Calculated properties

crystal, symmetry, system, theory, remark, specific surface energy [J m⁻²]
UAsS, P4/nmm, "(100) surface, 9.5 Å film", DFT-LDA, doubtful: it includes the strain energy of another functional's geometry, 1.48
Zn4CuAu2 (0001), R-3m, film thickness 6.8 Å, hybrid DFT (HSE06), doubtful: it includes the strain energy of another functional's geometry, 0.91
MgHfSn2, R-3m, "(10-10) surface, 3.8 Å film", hybrid DFT (HSE06), doubtful: it includes the strain energy of another functional's geometry, 0.91
Al3CuTi4 (11-20), R3m, film thickness 4.3 Å, hybrid DFT (HSE06), doubtful: it includes the strain energy of another functional's geometry, 1.70
In2Al2NP3, P3m1, "(11-20) surface, 5.8 Å film", DFT (PBEsol), -, 0.81
Ta2NbV2C5 (110), I4/mmm, film thickness 6.5 Å, DFT (PBEsol), -, 1.59
In2PAs, P4/mmm, "(110) surface, 5.6 Å film", DFT (r2SCAN), -, 0.40
CaBa2B2S6 (100), C2/m, film thickness 9.9 Å, MS-PBEl, doubtful: it includes the strain energy of another functional's geometry, 0.39
Bi2Fe (101), I4/mcm, film thickness 10.9 Å, hybrid DFT (HSE06), doubtful: it includes the strain energy of another functional's geometry, 0.35
CaP3, C2/m, "(100) surface, 7.9 Å film", DFT (PBEsol), -, 1.14
NbRbFr2Te4 (100), I-42m, film thickness 13.8 Å, PET-MAD-S 1.6 (machine-learned potential), "doubtful: the cells may differ in a second way, such as a distortion that only some of them made, so their differences needn't come from the stated change", 0.15
beta-LaS2 (100), -, film thickness 8.0 Å, DFT (r2SCAN), -, 0.60
CuPt2 (001), I4/mmm, film thickness 5.6 Å, LDA+SOC, -, 2.45
CuYSi (11-20), P63/mmc, film thickness 8.2 Å, hybrid DFT (HSE06), doubtful: it includes the strain energy of another functional's geometry, 1.61
Cu2HfSc3 (110), P4/mmm, film thickness 9.0 Å, DFT (r2SCAN), -, 1.40
HgCd2O3 (010), Imm2, film thickness 5.4 Å, DFT (r2SCAN), -, 0.90
Ga3Al2P2Sb3, R3m, "(11-20) surface, 4.1 Å film", DFT-LDA, doubtful: it includes the strain energy of another functional's geometry, 0.57
InCdSbSe (11-20), R3m, film thickness 11.2 Å, hybrid DFT (HSE06), -, 0.33
PtIrBa6 (11-20), R-3, film thickness 11.4 Å, hybrid DFT (HSE06), doubtful: it includes the strain energy of another functional's geometry, 0.44
RbKNaSb, F-43m, "(110) surface, 14.4 Å film", hybrid DFT (HSE06), -, 0.23
Mg3Y2Au4, P-3m1, "(10-10) surface, 8.2 Å film", r2SCAN+D3(BJ), "doubtful: the cells may differ in a second way, such as a distortion that only some of them made, so their differences needn't come from the stated change", 1.33
ordered In0.2Al0.8N (100), I-4, film thickness 3.5 Å, DFT (r2SCAN), -, 3.43
Ti2Mo2CN, Imm2, "(010) surface, 6.3 Å film", DFT (r2SCAN), -, 2.07
Zn5Cu4Rh (101), P4/mmm, film thickness 5.8 Å, DFT (r2SCAN), -, 1.69